Computed values

At the Meep, on r2SCAN level, IrOsTa2Si2 (space group Pmc2_1) shows a dense L/S contrast of the mask of 96.5 % and a mask's best-focus shift between two pitches of 4.9 nm. At the Meep, on r2SCAN level, Al2Ni4MnSi (space group R-3m) shows a dense L/S contrast of the mask of 96.7 % and a mask's best-focus shift between two pitches of 5.6 nm.